{"formula": "C19H18O2", "sg": "Cc", "xc": "r²SCAN+rVV10", "mean electron mass [m_e]": 9.80}
{"formula": "C3H8S2", "sg": "P21/c", "xc": "r²SCAN+rVV10", "mean electron mass [m_e]": 1.60}